In3GaSb4 (Cm) by GGA-PBE => a 15.31 angstrom, b 4.616 angstrom, c-axis lattice parameter 8.005 angstrom, mass per unit volume 5.371 g/cm³, avg. NN distance r_NN 2.784 angstrom, β (conventional cell) 99.96 deg
V3Fe3Co2 (P-4m2), +1% biaxial strain in the (001) plane by LDA => D(E) averaged from about 0.2 eV below to about 0.2 eV above E_F 1.095 states/eV per atom, degree of spin polarisation around E_F -10.37 %, max. atomic spin moment m_s 2.037 μB, energy relative to the unstrained structure 1.884 meV/atom, mean in-plane stress (negative in compression) 2.835 GPa
Pt2Ni2GeSi3 (Pm), -0.8% biaxial strain in the (001) plane by GGA-PBEsol => D(E) averaged from about 0.2 eV below to about 0.2 eV above E_F 0.350 states/eV per atom, energy relative to the unstrained structure 1.617 meV/atom, mean in-plane stress (negative in compression) -2.267 GPa
YIn4N5 (C2/m) by r2SCANh => theoretical E_gap 1.40 eV